{"compound": "In-Ga-Zn oxide (amorphous, 2:1:2 metal atomic ratio)", "system": "O atom (bonded to 1 In, 1 Ga and 1 Zn; to 2 In, 1 Ga and 1 Zn without the defect; 2.86 Å from the defect) at an O vacancy holding two H (charge 0; as two H on metals; the missing O was bonded to 2 In, 1 Ga and 1 Zn; nearest metals Zn at 1.9 Å, In at 2.2 Å, Ga at 2.3 Å, In at 2.6 Å and Zn at 3.1 Å)", "method": "r2SCAN", "remark": "not checked against measurements; a learned potential made the glass; includes a lasting rearrangement of the glass; with the core hole its sign may differ", "O 1s binding energy shift in the initial-state approximation, relative to the O mean in the pristine film [eV]": 0.43, "initial-state oxygen 1s core-electron binding energy minus that of the same atom without the defect [eV]": -0.06}
{"compound": "polar orthorhombic (Pca2_1) ZrO₂, Gd on 6.25% of cation sites, Sc on 6.25% of cation sites, compensating O vacancies on 3.12% of O sites", "system": "zero external stress, random alloy modelled by one Zr₂₈Gd₂Sc₂O₆₂ SQS", "method": "r²SCAN+rVV10", "remark": "a more distorted form of the stress-free polar phase is lower", "density [g/cm^3]": 5.978, "effective frequency of the polar phonons [cm⁻¹]": 287}
{"compound": "OH-terminated amorphous SiO₂ (4.1 OH nm⁻²)", "system": "reaction C5H9O2* + H2O → tBuCOOH + OH* at a full inhibitor layer of pivalic acid (bound by tBuCOOH + OH* → C5H9O2* + H2O; 2.8 per nm²), 1.45 nm² slab cell, gas phase at 10 Pa", "method": "transition-state theory on r²SCAN+rVV10", "remark": "this method missed its lab check on layers' densities and losses; a higher saddle may lie on the way; one patch of a glass that a learned potential made; the slab has a lower form", "E_a(from adsorbed state, 250 °C) in the Arrhenius rate law [eV]": 0.70, "log10 of the attempt frequency for reaction from the adsorbed state in s⁻¹ at 250 °C": 10.5, "log10(k/s⁻¹) from the adsorbed state at 250 °C": 3.7, "log k_b (base 10, backward reaction, s⁻¹) at 250 °C": 5.1, "lg of the reactive collision probability at the surface at 250 °C": -7.0}
{"compound": "amorphous InGaZnO₄ generated with a cooling rate of 270 K/ps", "system": "O vacancy (charge +1; the missing O was bonded to 1 In and 3 Zn; nearest metals In at 1.6 Å, Zn at 1.9 Å, Zn at 2.3 Å, Zn at 2.4 Å and Ga at 3.6 Å)", "method": "LAK on r²SCAN geometries", "remark": "not checked against measurements; a learned potential made the glass; this form is never the stable one in HSE06", "standard deviation of the complete electron paramagnetic resonance line shape from hyperfine coupling to indium, gallium and hydrogen nuclei [mT]": 216.3, "standard deviation of the complete electron paramagnetic resonance line shape from hyperfine coupling to all indium, gallium and hydrogen nuclei but the single largest contributor [mT]": 3.2, "spin participation number divided by the number of atoms in the cell (N ≈ 170)": 0.056}
{"compound": "rock salt-type AlN:Mg,Hf (8.33% Mg, 8.33% Hf, relative to all cations)", "system": "zero external stress, random alloy modelled by one Al₄₀Mg₄Hf₄N₄₈ SQS", "method": "HSE06 on r²SCAN+rVV10 geometries", "remark": "the same calculation in r2SCAN+rVV10 missed its lab check", "relative energy with respect to the wurtzite phase [meV per formula unit]": 209.5}
{"compound": "tetragonal (P42/nmc) HfO2 with Y on 6.25% of the cation sites, compensating vacancies on 1.56% of the O sites and uncompensated vacancies on 1.56% of the O sites", "system": "stress-free, one quasi-random Hf30Y2O62 cell", "method": "r²SCAN+rVV10", "remark": "not checked against measurements; the tetragonal cell is distorted, and is tetragonal only on average; the atoms moved further after the cell was relaxed, which leaves some stress", "smallest pseudocubic lattice constant [angstrom]": 5.063, "intermediate axis length of the pseudocubic unit cell [angstrom]": 5.073, "longest pseudocubic axis [angstrom]": 5.156}
{"compound": "F loss from SF₃Br⁺ to give SF₂Br⁺ in the gas phase", "method": "ωB97M-V//ωB97X-D3(BJ)", "remark": "not checked against measurements", "dissociation energy D_0 [eV]": 2.11}
{"compound": "an isolated pair of neutral Mg and Mn atoms", "system": "lowest electronic state found, relative to the separate atoms", "method": "scalar-relativistic MP2", "remark": "not checked against measurements", "energy relative to the separated atoms at R = 0.45 Å [eV]": 842.2, "energy relative to the separated atoms at R = 0.5 Å [eV]": 616.9, "energy relative to the separated atoms at R = 0.6 Å [eV]": 358.1, "energy relative to the separated atoms at R = 0.7 Å [eV]": 225.6, "energy relative to the separated atoms at R = 0.9 Å [eV]": 95.65, "energy relative to the separated atoms at R = 1 Å [eV]": 61.74}
{"compound": "gaseous ZrCl(OMe)", "system": "name: chloro(methoxo)zirconium", "method": "ωB97M-V//ωB97X-D3(BJ)", "contribution of zirconium 5s atomic orbitals to the molecular orbital holding the excess electron in the relaxed anion [%]": 67, "contribution of zirconium 4d atomic orbitals to the molecular orbital holding the excess electron in the relaxed anion [%]": 27, "fraction of the relaxed anion's excess-electron orbital outside the occupied free-atom shells [%]": 5, "√⟨r²⟩ of the excess-electron orbital at the anion's equilibrium structure [angstrom]": 2.4}
{"compound": "model 2 of SiO₂ on polar 4H-SiC surfaces", "system": "C atom (bonded to 1 C at 1.69 Å and 3 Si at 1.90 to 1.91 Å; 0.0 Å from the defect's centre; at the interface at the Si face (0001) of 4H-SiC) at a C dangling bond (backed by three Si, a C adatom over a second-layer C) (charge +1; at the interface at the Si face (0001) of 4H-SiC) in a stack", "method": "r²SCAN ΔSCF on HSE06 geometries", "remark": "atoms' shifts narrowly missed their lab check; one small model of the interface", "C 1s binding energy shift with respect to the average in the interior of defect-free 4H-SiC [eV]": 2.17}
{"compound": "pristine (1̄11) facet of m-HfO₂", "system": "N atom (bonded to 2 H and N, and to Hf of the surface) of intact adsorbed N2H4, adsorbed at a surface density of 0.76 × 10¹⁴ per cm²", "method": "r²SCAN ΔSCF on r²SCAN+rVV10 geometries", "remark": "its lab check passed, but had no case like this", "binding energy E_b of the nitrogen 1s level with respect to the vacuum level of the surface without adsorbates (calibrated to one measured line) [eV]": 407.08}
{"compound": "4H-SiC", "system": "nearest-neighbor V_Si–O_C pair, 4H polytype, charge -1, spin 1/2, on the hexagonal site of C and the quasi-cubic site of Si, about C1 symmetry, nucleus: O with 3 Si at 1.83 Å, part of the defect, 3.52 Å from the atom with the most spin", "method": "PBEsol on HSE06 geometries", "a_iso(¹⁷O) [MHz]": -1.01, "¹⁷O anisotropic HFCC A_aniso (A∥ = A_iso + 2A_aniso) [MHz]": -0.47, "electric quadrupole interaction constant eQV_zz/h of O-17 [MHz]": 6.68, "site spin magnetisation (Voronoi-cell integration) [electrons]": 0.004}
{"compound": "diamond cubic Si", "space_group": "Fd-3m", "system": "Pt on Si's site next to interstitial C, charge +1, spin 1/2, about Cs symmetry", "method": "PBEsol on HSE06 geometries", "summed spin population Σρ(C) [electrons]": 0.42, "summed spin population Σρ(Pt) [electrons]": 0.01, "summed spin population Σρ(Si) [electrons]": 0.57}
{"compound": "CH₂ on clean Cu(111)", "system": "not dissociated, surface concentration 1.14E14 cm-2", "method": "rev-vdW-DF2", "remark": "the same calculation in r2SCAN+rVV10 missed its lab check", "adsorption energy, defined as E(adsorbate/surface) − E(surface) − E(free adsorbate) [eV]": -3.31}
{"compound": "the gas-phase reaction Zn(C2H5)Br → ZnHBr + C2H4", "method": "transition-state theory on CCSD(T)//PBE0-D3(BJ) with Lindemann falloff", "remark": "the same calculation in ωB97M-V missed its lab check on main-group rates", "log10 k(T, p) in s⁻¹ for T = 300 °C, p = 100 Pa, bath gas N₂": -6.7}
{"compound": "W-O bond breaking by F⁻(aq) in WO₃ modeled as a WO₂(OH)-OWO₂OH cluster", "system": "3 extra explicit H2O, [etchant] = 1 M, incoming ligand coordinates to the metal first", "method": "ωB97M-V/C-PCM//B3LYP-D4", "remark": "this method missed its lab check; includes the metal's uptake of water; the metal may hold too few waters; forms with a further bridge, which can be much lower, were left out", "Gibbs energy ΔG of the post-reactive complex relative to the reactants at infinite separation (25 °C) [kJ/mol]": -67.8}